1. the reaction H2* + F* → HF* + H* on Si-terminated Mo3Si(110): optB88-vdW//rev-vdW-DF2 (remark: the same calculation in rev-vdW-DF2 missed its lab check; the top lies below the separated reactants or products) activation energy relative to the separately adsorbed reactants 1.19 eV
2. polar orthorhombic Hf₀.₅Zr₀.₅O₂ whose cation sites are 3.12% La and 3.12% Gd, with 1.56% of the O sites vacant to compensate, σ = 0, Hf₁₅Zr₁₅LaGdO₆₃ SQS (one configuration), monodomain, direction 1 = longest axis, direction 3 = +P defined from the fluorite structure: r2SCAN+rVV10 (remark: not checked against measurements) elastic modulus C44 88 GPa, elastic modulus C55 85 GPa, elastic modulus C66 118 GPa
3. RuAl (Pm3̄m, cubic), nickel on an aluminum site at an antiphase domain boundary lying on (112), R = 1/2[111̄], after in-plane sliding away from the ideal structure: DFT (r2SCAN) net atomic charge of Ni from Bader analysis, site nearest the fault plane -0.53 e, dNN(Ni), site closest to fault plane 2.448 Å, nickel Bader net charge away from the fault (bulk-like site) 0.06 e, shortest interatomic distance to Ni at a site far from the fault 2.546 Å, defect relaxation volume away from the fault, in the bulk-like region -2.4 Å^3
4. Si (Fd3̄m, cubic), ordered alloy with As substituting for 1 of 8 Si atoms, neutral Si₇As supercell, space group P4̄3m, uniaxial tension along [111], all other stress components relaxed: RPBE (remark: not checked against measurements; earlier instabilities weren't tested) theoretical tensile strength, taken at the first true-stress peak 12.6 GPa, engineering tensile strain at peak stress 20 %, relative change in theoretical tensile strength σth vs. the pure host -31.3 %
5. P21/c Hf₀.₅Zr₀.₅O₂ with 3.12% of the cations replaced by Mg, charge-balanced by O vacancies at 1.56% site concentration, coherent with the (111) plane of the polar phase at -2% biaxial strain, in its own most stable orientation, one SQS supercell (Zr₁₆Hf₁₅MgO₆₃): HSE06 on r2SCAN+rVV10 geometries (remark: not checked against measurements; the monoclinic phase is strongly distorted) calculated energy gap (counting any defect levels) 5.53 eV
6. HfSiO4 (I41/amd), vacancy of Hf, net spin 2 μB at charge +2 and 1 μB at charge +1, in a metastable form at charge +1: HISS (remark: such values missed their lab check) FWHM at 0 K of the luminescence from electron capture by a centre of charge +2 0.65 eV
7. β-Si3N4(0001) with 6.0 NH2 and 6.0 NH per nm², C atom (in C3H9AlNO; bonded to H, O and 2 C) of the adsorbed product of the step N-AlMe(OiPr)* + NH3 → N-Al(NH2)(OiPr)* + CH4 (earlier: AlMe2(OiPr) monomer binds at N-H and loses Me as CH4), coverage 0.67 per nm²: HSE06 ΔSCF on r2SCAN+rVV10 geometries (remark: not checked against measurements; the product may have lower forms) C 1s core-level shift (CLS) referenced to the C atom with H, O and 2 C neighbors in gas-phase Al(CH3)2(OiPr) -1.53 eV
8. pristine α-Al₂O₃(0001), surface Al atom (bonded to 5 O; 1.6 Å below the adsorbate-free surface's top heavy atom) beside reacted NbCl5 (split into Cl4Nb (on Al and O) and Cl (on Al)), at a coverage of 0.73/nm²: r2SCAN ΔSCF on r2SCAN+rVV10 geometries (remark: its lab check passed, but had no case like this; its calibration, in a metal, may not carry over; other products may be lower) Al 2p3/2 core-electron binding energy (CEBE) from the adsorbate-free substrate's vacuum level on a scale anchored to one measured line 79.34 eV
9. the reaction CH3CH(CH)NC(CH3)NCH(CH)CH3* → CH3CH(C)NC(CH3)NCH(CH)CH3* + H* on Co(0001): rev-vdW-DF2 stretched C-H bond length in the TS geometry (bond breaking) 1.59 Å, magnitude of the imaginary vibrational wavenumber at the saddle point, slab kept rigid 715 1/cm, q_Bader(ads) at the TS -1.34 e, zero-point energy correction to the forward activation energy -0.11 eV
10. HfAl (Cmcm, orthorhombic), anti-site disordering, long-range order parameter S = 0.75, with 1 fully ordered and 0 fully disordered: DFT-PBEsol (remark: a cell changed shape, which a film might not allow) atomic RMSD from ideal lattice sites 0.18 Å, largest principal strain against the perfect crystal at equal volume (in any cell, uncertain by up to 2 points) 4.2 %
11. AlSb, Cr interstitial, under the most favourable growth conditions for the dopant, Δμ_Cr = -0.13 eV relative to the elemental phase: r2SCAN+rVV10 with HSE06 band edges (remark: a lower state may be missing; the guest may have taken a host atom's site; not checked against measurements) defect formation energy of the -1 charge state for EF at the valence band edge 4.03 eV
12. gas-phase reaction Sc(Me-amd)3 → ScH(Me-amd)2 + CH3NC(CH3)NCH2, Me-amd: N,N'-dimethylacetamidinate: RPBE//PBE0-D3(BJ) (remark: not checked against measurements) reaction enthalpy at 298 K 250.4 kJ mol⁻¹